Calculated properties

## Pt(CH3)3Cp adsorbed on Si-terminated PtSi(011) (axes b < a < c) precovered with 15.8 Si per nm², slab area 1.58 × 10⁻¹⁴ cm² per cell
rev-vdW-DF2 results
remark: the search may have missed a lower arrangement of the layer
sum of net atomic Bader charges over the adsorbate: -0.03 e
Δφ on adsorption: -0.35 eV
highest harmonic wavenumber of the adsorbate: 3158 cm^-1

## IrCl3 adsorbed on Si-terminated IrSi(011) (axes b < a < c) precovered with 3.8 N(CH3)2 per nm², 1.57 nm² cell
r2SCAN+rVV10//rev-vdW-DF2 results
remark: the same calculation in rev-vdW-DF2 missed its lab check on clean surfaces; the layer rearranges into a higher form than its reference, and a lower one may exist; an adsorbed state may be short-lived; it may split as it lands; a bond is so stretched that an adsorbate may be little more than its pieces
E_ads − E_ads(clean surface), positive if weaker: 0.55 eV

## dangling bond on a Si atom with two Si-Ge bonds and one Si-O bond near the interface of a HfO₂/SiO₂ gate stack on Si₀.₇₅Ge₀.₂₅(001) pseudomorphically strained to Si, 0.4 Å into the Si0.75Ge0.25 from interface 4, the lower (001) face of Si0.75Ge0.25 against SiO2, total charge 0, reaction: Si• + HF → Si-F + H
HSE results
remark: one path at one site in one model; an end point may not be fully relaxed; not checked against measurements
ΔE of reaction, isolated reactants to isolated products: -0.28 eV

## the reaction Hf(NH3)F* → Hf(NH2)(HF)* on Hf/N-terminated HfN(100)
harmonic transition-state theory on r2SCAN+rVV10//rev-vdW-DF2 results
remark: the same calculation in rev-vdW-DF2 missed its lab check on barriers; probably too high; no saddle, and the path may rise further; a reactant or product has no intact minimum
decadic logarithm of the forward rate coefficient in s⁻¹ at 200 °C: -9.6
decadic logarithm of the forward rate coefficient in s⁻¹ at 300 °C: -5.3
decadic logarithm of the forward rate coefficient in s⁻¹ at 400 °C: -2.2

## OH-terminated α-cristobalite SiO₂(101) with 4.9 single Si-OH groups per nm², band of the Hf-O stretch of OH bonded to Hf (mixed with the motion of the slab's own bonds; the highest in wavenumber of 3 such; one mode per cell) at the reacting site before the step Hf-O-H* + TiCl4 → Hf-O-TiCl3* + HCl (earlier: HfCl4 binds at O-H and loses Cl as HCl, then H2O replaces the grafted group's Cl with OH, releasing HCl (three times)), computational cell 1.6 nm² in area
GGA-PBEsol results
remark: such values missed their lab check in r2SCAN+rVV10; less sure, as it couples to atoms that were held
harmonic vibrational frequency: 700 cm^-1

## reaction NiCp(NO)* → Ni(Cp)* + NO* on Al/Ni-terminated NiAl(110) precovered with 22.4 Ni per nm², slab area 0.94 × 10⁻¹⁴ cm² per cell
harmonic transition-state theory on r2SCAN+rVV10//rev-vdW-DF2 results
remark: the same calculation in rev-vdW-DF2 missed its lab check on clean surfaces' barriers; the surface itself rearranges; may include the slab's own magnetism; the layer rearranges into a higher form than its reference, and a lower one may exist; may be too fast, as any rise to the separated fragments isn't counted
log10 of the reaction probability per gas-surface collision at 300 °C: 0.0

## Ga on Hf's site near the interface of amorphous HfO2 on amorphous InGa3Zn2O8, 0.8 Å into the amorphous HfO2 from interface 2, at a site bonded to 6 O
HSE results
remark: one site in one model
net magnetic moment (spin only) in charge state +1: 0.00 Bohr magnetons
closest-neighbor bond length of the Ga atom, to O, charge state +1: 1.803 angstrom
IAO atomic charge of Ga for the defect in charge state +1: 1.06 e

## Cu in Fm-3m, #225, palladium as a solute on the (100) face, substitutional Pd on a mid-terrace top-layer Cu site of unreconstructed vicinal (9 -1 1), 11.4 Å wide terraces, one Pd every 7.6 Å along the [011] step direction
GGA-PBEsol results
remark: converged only to about 0.04 eV
work-function shift Δφ with respect to the clean surface: 0.08 eV